At the PBEsol level, zirconium(IV) oxide [P3_121] (remark: doubtful) shows a directionally averaged hole effective mass (harmonic mean) of 2.172 m_0. According to r2SCAN, MgPSbSn [I2_12_12_1] has a directionally averaged hole effective mass (harmonic mean) of 0.229 m_0. According to LDA, O3Sr2Zn [P-3m1] (remark: doubtful) has a directionally averaged hole effective mass (harmonic mean) of 1.217 m_0. At the r2SCAN level, CdMg7O8 [R-3m] shows a directionally averaged hole effective mass (harmonic mean) of 4.723 m_0. At the WC level, Mg8SeTe7 [Fmm2] (+0.75% (100) biaxial strain) shows a directionally averaged hole effective mass (harmonic mean) of 0.708 m_0. At the mBJ level, Pb3Zn3S2Se4 [Cm] shows a directionally averaged hole effective mass (harmonic mean) of 0.739 m_0. At the GLLB-SC level, Al2RuTi [F-43m] (+1.5% (111) biaxial strain) shows a directionally averaged hole effective mass (harmonic mean) of 0.620 m_0. According to PBEsol, Cd2HgSSe2 [Cmc2_1] (remark: doubtful: the gap is so narrow that the bands may be inverted) has a directionally averaged hole effective mass (harmonic mean) of 0.133 m_0. According to HSE06+D3, indium selenochloride [P3m1] (remark: doubtful) has a directionally averaged hole effective mass (harmonic mean) of 0.464 m_0. According to SG4, Be2HgTe3 [Imm2] has a directionally averaged hole effective mass (harmonic mean) of 0.281 m_0, a Voigt–Reuss–Hill shear modulus of 27.95 GPa, a VRH-averaged elastic modulus E of 71.43 GPa, a Poisson's ratio (Hill) of 0.278 and a speed of sound (longitudinal, polycrystalline) of 3.717 km/s. At the vdW-DF2 level, Sc2Hg3Sb4 [P-43m] (+3.6% uniaxial strain along [110]) (remark: doubtful: the result may have an error that comes from the set-up or the analysis) shows a directionally averaged hole effective mass (harmonic mean) of 0.137 m_0. According to optB88-vdW, CsPo [Pbam] (+3% (001) biaxial strain) has a directionally averaged hole effective mass (harmonic mean) of 0.632 m_0. At the SCAN+rVV10 level, Ag4InGaB2S8 [C2] shows a directionally averaged hole effective mass (harmonic mean) of 0.929 m_0. At the SOGGA level, GeLi2RaSe4 [I-42m] (-2.4% uniaxial deformation along [100]) shows a directionally averaged hole effective mass (harmonic mean) of 0.746 m_0, a ΔE vs. the undeformed cell of 2.106 meV per atom and a σ_uniaxial (tensile > 0) of -1.074 GPa. According to r2SCAN, M-type LuTaO4 [C2/c] (+2% biaxial strain in the (100) plane) has a directionally averaged hole effective mass (harmonic mean) of 1.717 m_0, a ΔE vs. the undeformed cell of 8.817 meV per atom and a ⟨σ∥⟩ (tension positive) of 6.193 GPa. At the r2SCAN level, Na2FeC5N6H4O3 [Pnnm] (-3% (001) biaxial strain) (remark: doubtful) shows a directionally averaged hole effective mass (harmonic mean) of 5.787 m_0. At the r2SCAN level, Cs4CuRbSb2 [R-3m] (+1% uniaxial deformation along [1-100]) (remark: doubtful) shows a directionally averaged hole effective mass (harmonic mean) of 0.994 m_0. According to r2SCAN, F3IK2Pd [Amm2] (remark: doubtful) has a directionally averaged hole effective mass (harmonic mean) of 0.782 m_0. According to SG4, La2Se7Zr2 [Fd-3m] (remark: doubtful) has a directionally averaged hole effective mass (harmonic mean) of 0.230 m_0. At the PBEsol level, AgAsP2Si2 [Cc] shows a directionally averaged hole effective mass (harmonic mean) of 0.216 m_0. At the LDA level, Cl3InK [R3] shows a directionally averaged hole effective mass (harmonic mean) of 1.234 m_0. According to LAK, Na2LiAu3C6 [R32] has a directionally averaged hole effective mass (harmonic mean) of 0.879 m_0 and a median optical transition energy of 5.203 eV. At the r2SCAN+SOC level, Br3CsLi2 [P-4m2] shows a directionally averaged hole effective mass (harmonic mean) of 1.346 m_0. At the PBEsol+D3 level, Br2IK [R-3m] shows a directionally averaged hole effective mass (harmonic mean) of 1.690 m_0.